Gd,Ti-codoped polar orthorhombic (Pca2_1) HfO2 with Gd on 6.25% and Ti on 3.12% of the cation sites and compensating vacancies on 1.56% of the O sites, zero external stress, one Hf29Gd2TiO63 SQS supercell, one domain, index 1 for the long axis and 3 for the polar axis, pointing along P relative to fluorite / HSE06 (remark: not checked against measurements) / elastic constant C44: 87 GPa / elastic constant C55: 64 GPa / elastic constant C66: 117 GPa
cation-codoped polar orthorhombic ZrO2 containing Y (6.25% of cation sites) and Ta (6.25% of cation sites), (001) film, +2% biaxial strain, Zr28Y2Ta2O64 SQS cell, single domain, axis 1 = long axis, axis 3 ∥ P (fluorite reference) / r2SCAN (remark: not checked against measurements) / elastic constant C44: 76 GPa / elastic constant C55: 46 GPa / elastic constant C66: 87 GPa